Calculated properties

r2SCAN+rVV10 run on CuGePSe [R3m, #160] finished: elongation of the equilibrium crystal habit = 1.13, ECS flatness = 1, proportion of the equilibrium particle surface occupied by the dominant facet type = 34 %, Wulff-averaged surface energy = 0.72 J/m^2, formation energy E_f of 5 nm NPs = -0.078 eV/atom, sphericity of the Wulff shape = 0.94
r2SCAN meta-GGA run on CaYGa3O7 [Cmm2, #35] finished: volume per atom = 13.2 Å3/atom